DFT results

With GGA-PBEsol, we obtain for the Ga2Al3P2As3 (11-20) surface in R3m (4.0 Å thick layer) a mean nearest-neighbor separation of 2.348 Å, a z_max − z_min of the slab's atomic positions of 2.594 Å and a minimum interatomic distance of 2.282 Å.